DFT results

| Formula | Space group | Theory | Relative energy of the ZrBeSi-type structure [meV/atom] |
|---|---|---|---|
| cubic NaSrSb | F-43m, #216 | r2SCAN meta-GGA | 14 |
| cubic LiScSn | F-43m, #216 | r2SCAN meta-GGA | -236 |